formula & space group & method & result \\
\hline
orthorhombic CrN (chromium(III) nitride) & Cmcm & DFT (r2SCAN) & field gradient Vzz (Cr) -2.08 ×10²¹ V/m²; field gradient's asymmetry (Cr) 0.45; quadrupole coupling size (Cr) 7.55 MHz; highest NQR line (Cr) 3.90 MHz; field gradient Vzz (N) 0.67 ×10²¹ V/m²; field gradient's asymmetry (N) 0.29 \\
Na3GdMn3O3(AsO4)3 & P63/m & r²SCAN+U & Curie temperature 39 K; mean field temperature 126 K; Curie Weiss temperature 72 K; magnon bandwidth 34 meV; spin wave stiffness 12 meV Å²; exchange stiffness 0.28 pJ/m \\
orthorhombic Zn$_2$CuPd$_5$ & Pbam & DFT (r2SCAN) & states at the Fermi level per eV per atom of its element (Pd 4d) 0.36; states at the Fermi level per eV per atom of its element (Cu 3d) 0.28; states at the Fermi level per eV per atom of its element (Zn 3d) 0.010 \\
rhombohedral PuCe$_6$O$_{12}$ & R-3 & r²SCAN+U & calculated whole band gap of the insulating spin 4.15 eV \\
MgRuSi & Pnma & DFT (r2SCAN) & states at the Fermi level per eV per atom of its element (Ru 4d) 0.58; states at the Fermi level per eV per atom of its element (Si 3p) 0.27 \\
tetragonal Ni$_4$LaGe$_2$ & I4/mcm & DFT (r2SCAN) & interband ε2 (0.5 eV) 53; interband ε2 (0.75 eV) 36; interband ε2 (1 eV) 28; interband ε2 (1.25 eV) 22; interband ε2 (1.5 eV) 22; interband ε2 (2 eV) 16 \\
cubic Sn$_2$K$_2$S$_3$ & I2$_1$3 & r²SCAN+rVV10 & mean Bader charge (K) 0.82 e; mean Bader charge (Sn) 0.94 e; mean Bader charge (S) -1.17 e \\
MnGa2MoO8 & Cmmm & r²SCAN+U & electrons per atom (filled shells, Mo 4d) 3.2; band centre from the valence band top (filled shells, Mo 4d) -4.93 eV; electrons per atom (filled shells, O 2p) 4.9; band centre from the valence band top (filled shells, O 2p) -2.99 eV \\